DFT results

1. Pb2GeSi3C6 (space group P31m): LAK (remark: doubtful: it includes the strain energy of another functional's geometry) energy of mixing from GeSiC2 and PbSiC2 in the P3m1 structure -1.521 meV/atom